PBEsol on HSE06 geometries gives F on O's site next to Y on Hf's site in HfZrO4 [Pc] (polar orthorhombic phase, Hf and Zr in alternate (001) planes, charge -1, spin 1/2, on the O site with 1 Hf and 2 Zr at a mean 2.11 Å, about C1 symmetry, nucleus: Zr with 6 O at 2.11 to 2.39 Å and 1 F at 2.18 Å, with the most spin) (remark: hardly checked against measurements for such a metal; this charge is never the stable one; much of the isotropic part may be the PAW potential's error; the isotropic part is numerically unsure by about 3 MHz; the orbital term is left out, and may be large; the isotropic part lacks core polarization) an isotropic ⁹¹Zr HFCC of 47.3 MHz. PBEsol on HSE06 geometries gives the Sc–Cl complex (Sc(Zr)–Cl(O)) in monoclinic ZrO2 [#14] (charge -1, spin 1/2, on the O site with 3 Zr at a mean 2.09 Å, about C1 symmetry, nucleus: Zr with 7 O at 2.05 to 2.30 Å, 5.6 Å from the atom with the most spin) (remark: hardly checked against measurements for such a metal; much of the isotropic part may be the PAW potential's error; the isotropic part is numerically unsure by about 3 MHz; the orbital term is left out, and may be large; the isotropic part lacks core polarization) an isotropic ⁹¹Zr HFCC of -6.34 MHz.